DFT results

According to DFT-r2SCAN, a defect pair of a hydrogen interstitial defect and a carbon-on-oxygen substitution (Hᵢ–C_O) in monoclinic HfO₂ (4-fold Hf-coordinated O site, mean distance 2.20 Å, total magnetic moment 1 μB for q = -2 and 0 μB for q = -3) (remark: one charge is never the lowest (negative U); the pair isn't bound at some charges; such values missed their lab check) has a Franck–Condon relaxation energy in charge state -2 after a vertical transition from charge state -3 of 0.90 eV, a Huang–Rhys factor in charge state -2, starting from the geometry of charge state -3 of 24, an effective phonon energy ħΩ in charge state -2, along the -2/-3 configuration coordinate of 30 meV, a Franck–Condon relaxation energy in charge state -3 after a vertical transition from charge state -2 of 0.93 eV, a Huang–Rhys factor in charge state -3, starting from the geometry of charge state -2 of 24 and an effective phonon energy ħΩ in charge state -3, along the -2/-3 configuration coordinate of 31 meV. At the DFT-r2SCAN level, Ta on Si's site in beta-Si3N4 in P63/m (net spin 1 μB at charge -2 and 0 μB at charge -3) (remark: such values missed their lab check) shows a Franck–Condon relaxation energy in charge state -2 after a vertical transition from charge state -3 of 1.54 eV and a Franck–Condon relaxation energy in charge state -3 after a vertical transition from charge state -2 of 1.33 eV. According to DFT-r2SCAN, a rhodium interstitial defect (Rhᵢ) in 4H-SiC in P6₃mc, no. 186 (spin-polarized, total moment 0 μB at charge state +3 and 1 μB at charge state +2) (remark: such values missed their lab check) has a Franck–Condon relaxation energy in charge state +3 after a vertical transition from charge state +2 of 0.39 eV, a Huang–Rhys factor in charge state +3, starting from the geometry of charge state +2 of 6.1, an effective phonon energy ħΩ in charge state +3, along the +3/+2 configuration coordinate of 56 meV, a Franck–Condon relaxation energy in charge state +2 after a vertical transition from charge state +3 of 0.35 eV, a Huang–Rhys factor in charge state +2, starting from the geometry of charge state +3 of 5.8 and an effective phonon energy ħΩ in charge state +2, along the +3/+2 configuration coordinate of 52 meV. According to HISS, substitutional gallium (Ga_C) in C in Fd3̄m, no. 227 (spin-polarized, total moment 2 μB at charge state +1 and 1 μB at charge state 0) (remark: such values missed their lab check) has a Franck–Condon relaxation energy in charge state +1 after a vertical transition from charge state 0 of 0.24 eV, a Huang–Rhys factor in charge state +1, starting from the geometry of charge state 0 of 3.5, an effective phonon energy ħΩ in charge state +1, along the +1/0 configuration coordinate of 67 meV, a Franck–Condon relaxation energy in charge state 0 after a vertical transition from charge state +1 of 0.30 eV, a Huang–Rhys factor in charge state 0, starting from the geometry of charge state +1 of 3.6 and an effective phonon energy ħΩ in charge state 0, along the +1/0 configuration coordinate of 84 meV. According to DFT-HSE06, a silver-on-gallium substitution (Ag_Ga) in monoclinic Ga₂O₃ (6-fold O-coordinated Ga site, mean distance 2.00 Å, total magnetic moment 0 μB for q = +2 and 1 μB for q = +1) (remark: such values missed their lab check) has a Franck–Condon relaxation energy in charge state +2 after a vertical transition from charge state +1 of 0.89 eV, a Huang–Rhys factor in charge state +2, starting from the geometry of charge state +1 of 18, an effective phonon energy ħΩ in charge state +2, along the +2/+1 configuration coordinate of 42 meV, a Franck–Condon relaxation energy in charge state +1 after a vertical transition from charge state +2 of 0.98 eV, a Huang–Rhys factor in charge state +1, starting from the geometry of charge state +2 of 22 and an effective phonon energy ħΩ in charge state +1, along the +2/+1 configuration coordinate of 37 meV. According to DFT-r2SCAN, an iron-on-gallium substitution (Fe_Ga) in hexagonal GaN (spin-polarized, total moment 5 μB at charge state 0 and 4 μB at charge state -1) (remark: one charge would lose its carrier to a band; this level is far from its measurements; such values missed their lab check) has a Franck–Condon relaxation energy in charge state 0 after a vertical transition from charge state -1 of 0.46 eV, a Huang–Rhys factor in charge state 0, starting from the geometry of charge state -1 of 6.6, an effective phonon energy ħΩ in charge state 0, along the 0/-1 configuration coordinate of 63 meV, a Franck–Condon relaxation energy in charge state -1 after a vertical transition from charge state 0 of 0.43 eV, a Huang–Rhys factor in charge state -1, starting from the geometry of charge state 0 of 6.4 and an effective phonon energy ħΩ in charge state -1, along the 0/-1 configuration coordinate of 60 meV. At the HISS level, Si on N's site in wurtzite AlN in P63mc (net spin 2 μB at charge +3 and 3 μB at charge +2) (remark: one charge is never the lowest (negative U); the spin is unsure; a lower electronic state was found; such values missed their lab check) shows a Franck–Condon relaxation energy in charge state +3 after a vertical transition from charge state +2 of 1.81 eV and a Franck–Condon relaxation energy in charge state +2 after a vertical transition from charge state +3 of 2.44 eV. At the DFT-HSE06 level, an iridium-on-silicon substitution (Ir_Si) in low quartz (SiO₂) (spin-polarized, total moment 2 μB at charge state -1 and 1 μB at charge state -2) (remark: such values missed their lab check) shows a Franck–Condon relaxation energy in charge state -1 after a vertical transition from charge state -2 of 1.10 eV, a Huang–Rhys factor in charge state -1, starting from the geometry of charge state -2 of 34, an effective phonon energy ħΩ in charge state -1, along the -1/-2 configuration coordinate of 25 meV, a Franck–Condon relaxation energy in charge state -2 after a vertical transition from charge state -1 of 1.20 eV, a Huang–Rhys factor in charge state -2, starting from the geometry of charge state -1 of 35 and an effective phonon energy ħΩ in charge state -2, along the -1/-2 configuration coordinate of 27 meV. According to DD-r²SCAN, a vacancy on the oxygen sublattice (V_O) in InGaZnO₄ in P2/m, no. 10 (cation-ordered structure, O site coordinated by 1 Ga + 3 In, average distance 2.15 Å, total magnetic moment 0 μB for q = +2 and 1 μB for q = +1, metastable configuration for q = +1) (remark: one charge is never the lowest (negative U); from an extrapolated curve; such values missed their lab check) has a Franck–Condon relaxation energy in charge state +1 after a vertical transition from charge state +2 of 0.89 eV and a Huang–Rhys factor in charge state +1, starting from the geometry of charge state +2 of 35. According to DFT-r2SCAN, a selenium-vacancy complex (V_Si–Se_Si) in c-Si (spin-polarized, total moment 1 μB at charge state +1 and 2 μB at charge state 0) (remark: the spin is unsure; such values missed their lab check) has a Franck–Condon relaxation energy in charge state +1 after a vertical transition from charge state 0 of 0.15 eV, a Huang–Rhys factor in charge state +1, starting from the geometry of charge state 0 of 12, an effective phonon energy ħΩ in charge state +1, along the +1/0 configuration coordinate of 13 meV, a Franck–Condon relaxation energy in charge state 0 after a vertical transition from charge state +1 of 0.20 eV, a Huang–Rhys factor in charge state 0, starting from the geometry of charge state +1 of 14 and an effective phonon energy ħΩ in charge state 0, along the +1/0 configuration coordinate of 14 meV. At the DFT-r2SCAN level, an oxygen self-interstitial (Oᵢ) in sapphire (Al₂O₃) (spin-polarized, total moment 0 μB at charge state 0 and 1 μB at charge state -1) (remark: one charge is never the lowest (negative U); such values missed their lab check) shows a Franck–Condon relaxation energy in charge state 0 after a vertical transition from charge state -1 of 2.67 eV, a Huang–Rhys factor in charge state 0, starting from the geometry of charge state -1 of 42, an effective phonon energy ħΩ in charge state 0, along the 0/-1 configuration coordinate of 59 meV, an effective phonon energy ħΩ in charge state -1, along the 0/-1 configuration coordinate of 63 meV and a free-to-bound emission linewidth at 0 K (hole capture in charge state -1) of 0.76 eV. According to DD-r²SCAN, a vacancy of O in monoclinic ZrO2 in P21/c (on the O site with 4 Zr neighbours at a mean 2.21 Å, net spin 0 μB at charge 0 and 1 μB at charge -1) (remark: from an extrapolated curve; such values missed their lab check) has a Franck–Condon relaxation energy in charge state -1 after a vertical transition from charge state 0 of 0.66 eV and a Huang–Rhys factor in charge state -1, starting from the geometry of charge state 0 of 14.